Simulation summary

We ran HISS+SOC on the (11$\bar{2}$0) facet of SrBeSbH (space group P3m1, trigonal) (film thickness 16.8 Å) and found that its computed smallest direct gap is 2.228 eV.

We ran r²SCAN+SOC on the (10-10) surface of LaRuIn (space group P-62m) (19.3 Å film) and found that its work function is 2.56 eV.